Ag9PdCu6 (R3m), middle pair by DFT (PBEsol) -> E$_{int}$ of the pair (< 0 for attraction) 0.009 eV